## Al2O3 on Ge(001), Al atom (bonded to 4 O at 1.87 to 2.08 Å; 1.7 Å from the defect's centre; 5.1 Å into the amorphous Al2O3 from the interface) at an O vacancy (charge 0; 3.5 Å into the amorphous Al2O3 from the interface) in a stack
r²SCAN ΔSCF on HSE06 geometries results
remark: atoms' shifts narrowly missed their lab check; one small model of the interface; the frozen core made Al's shifts 12% off in test molecules
core-level Al 2p binding-energy shift (relative to the same atom without the defect): -0.57 eV

## the reaction Ta(NH2)Cp2* + H* → Ta(NH2)(Cp)* + CpH* on N-terminated ε-TaN(10-11)
r²SCAN+rVV10//rev-vdW-DF2 results
remark: the same calculation in rev-vdW-DF2 missed its lab check; only an estimate, as no saddle converged
activation barrier from the separately adsorbed reactants: 1.87 eV

## baddeleyite (ZrO2), point defect Mn_{Zr}, charge +1, spin 2, about C1 symmetry, nucleus: O with 1 Mn at 2.05 Å and 2 Zr at 2.36 to 2.37 Å, 2.05 Å from the atom with the most spin
PBEsol on HSE06 geometries results
isotropic ¹⁷O hyperfine coupling a: -5.57 MHz
axial ¹⁷O hyperfine coupling b (A∥ = a + 2b): -21.7 MHz
quadrupole coupling eQVzz/h of ¹⁷O: -7.27 MHz
net spin on the atom (in its Voronoi cell): 0.589 electrons

## α-Al2O3(0001) slab with O exchanged for 2 Cl at a density of 2.9 per nm², starting from the clean surface, recoil ejection of AlCl from the surface, kick along the outward normal to the group fragment of 1 Al and 1 Cl as a whole, which has 2 Al-O and 2 Al-Cl bonds to the surface and whose Al lies 1.64 Å below the highest atom, 1.37 nm² cell at 0 K, one trajectory after a recoil of 9.496 eV, the departing fragment being the kicked atoms with any ligands that hung on them, less any that have broken away
r²SCAN molecular dynamics results
remark: may be off, as the trajectory didn't conserve energy well
force pulling the departing fragment back (at 104.2 fs): 0.49 eV/Å
force pulling the departing fragment back (at 127.23 fs): -0.42 eV/Å
force pulling the departing fragment back (at 149.17 fs): 3.96 eV/Å